Calculated properties

According to rev-vdW-DF2//r2SCAN+rVV10, the removal of one surface atom as GeF2(g) on clean p(2×2)-reconstructed Ge(100) surface with asymmetric (buckled) dimers after uptake of 4.7 HF/nm² (1.28 nm² slab cell) (remark: not checked against measurements; a rebuilt layer, which a real surface needn't reach; an upper bound) has a removal energy (at the easiest site found, with any ligands taken from the surface) of 1.64 eV.
At the HSE06 on r2SCAN geometries level, a Zn atom (bonded to 4 O; 2.54 Å from the defect) at interstitial H (charge +1; as a hydroxyl; nearest metals Ga at 2.3 Å, Zn at 2.4 Å, Zn at 2.5 Å, Zn at 2.6 Å and In at 3.1 Å) in amorphous In-Ga-Zn-O (In:Ga:Zn = 1:1:2) (remark: such values missed their lab check; a learned potential made the glass; the sign means little, as η is near 1) shows a quadrupole coupling C_Q of ⁶⁷Zn of -27.5 MHz.
At the r2SCAN+rVV10 level, a full inhibitor layer of pinacolborane (bound by HBpin + H* → BC6H12O2* + H2) on OH-terminated amorphous Al2O3 (7.2 OH nm⁻²) (lateral cell area 1.11 nm², 2.7 molecules per square nanometre) (remark: one patch of a glass that a learned potential made; the slab has a lower form) shows a highest occupied level of the slab (relative to vacuum) of -6.04 eV and a lowest unoccupied level of the slab (relative to vacuum) of -1.43 eV.
According to transition-state theory on optB88-vdW//r2SCAN+rVV10, the reaction O-H* + MoO2Cl2 → O-MoO2Cl* + HCl at a full inhibitor layer of (dimethylamino)trimethylsilane (bound by SiMe3(NMe2) + H* → SiC3H9* + C2H7N; 2.0 per nm²) on OH- and NH-terminated β-Si3N4(0001) (6.0 OH/nm², 6.0 NH/nm²) (surface cell area 1.50 nm², p = 10 Pa) (remark: not checked against measurements; from a constrained structure, not a true saddle; the slab has a lower form; with estimated vibrations) has a log10 of the net rate per site in s⁻¹, ignoring competing reactions (250 °C) of -7.8, a log10 of the net rate per site in s⁻¹, ignoring competing reactions (400 °C) of -6.1 and a log10 of the net rate per site in s⁻¹, ignoring competing reactions (550 °C) of -5.0.
According to transition-state theory on rev-vdW-DF2//r2SCAN+rVV10, the reaction PhPO3H2 → C6H6O3P* + H* (by C-H scission; PhPO3H2 = phenylphosphonic acid) on bare Cu(111) (0.88 nm² cell, gas at 10 Pa) (remark: this method missed its lab check on sticking probabilities; with estimated vibrations) has a log10 of the rate constant of the reaction from the adsorbed state in s⁻¹ (250 °C) of -2.7.
According to ωB97M-V//ωB97X-D3(BJ), ZrCl3⁻ formation by gas-phase elimination of atomic Br from ZrCl3Br⁻ (remark: not checked against measurements; a ground state's spin is unsure) has a dissociation energy at 0 K of 4.43 eV.
At the r2SCAN on r2SCAN+rVV10 geometries level, a W atom (in C8H19N2OW; bonded to 2 N and O, and to O of the surface) of the adsorbed product of the step O-W(NtBu)2(NMe2)* + H2O → O-W(NtBu)2(OH)* + HNMe2 (earlier: W(NtBu)2(NMe2)2 binds at O-H and loses NMe2 as HNMe2) on low-cristobalite SiO2 (101) facet terminated by single silanols at 4.9/nm² (θ = 0.61 nm⁻²) (remark: the product may have lower forms) shows a Bader charge of W (ground state) of 2.56 e, a Bader charge of W (with the core hole, counting its charge) of 2.36 e and an adsorbate's gain of Bader electrons with the core hole (which overstates the charge transfer) of 0.22.
At the r2SCAN level, an unsupported (100) film with a thickness of 0.66 nm, made of TaP (I41md) (4-atomic-layer film with current flowing along [010] at 300 K) (remark: not checked against measurements) shows a ballistic conductance per width (Fermi level shifted by -0.2 eV) of 3.40 G₀/nm, a ballistic conductance per width (Fermi level shifted by -0.1 eV) of 2.66 G₀/nm, a ballistic conductance per width (Fermi level shifted by +0.1 eV) of 2.39 G₀/nm and a ballistic conductance per width (Fermi level shifted by +0.2 eV) of 3.18 G₀/nm.